Computed values

| compound | symmetry | case | functional | exothermicity of the H$_2$S uptake reaction [eV per molecule] | relative mass taken up as H$_2$S in the first step [%] |
|---|---|---|---|---|---|
| Zn$_3$Pt | Pm$\bar{3}$m | species: H2S | r2SCAN meta-GGA | 1.46 | 8.7 |